Calculated properties

compound & space group & system & functional & remark & result \\
\hline
Ge2PdRu & No. 4 & -1.2% biaxial strain in the (001) plane & DFT (PBE) & doubtful & density of states within about 0.2 eV of the Fermi energy 0.188 states/eV per atom \\
WMo3Se8 & P-6m2 & -0.5% uniaxial strain along [1-100] & r²SCAN+D3(BJ) & - & calculated direct band gap 1.481 eV \\